Simulation summary

Compound & Symmetry & Case & Method & Result \\
\hline
MnIn2HfO6 & R3 & V_{In}^0 (site 2 of 2), 40-atom supercell & MVS & total spin magnetic moment of the cell 17 μB; largest local magnetic moment (spin contribution) 4.538 μB \\
IrRhPd & P-3m1 & (10-10) surface, 9.4 Å film & HSE06 hybrid DFT & average DOS within approximately ±0.2 eV of the Fermi level 0.893 states/eV per atom \\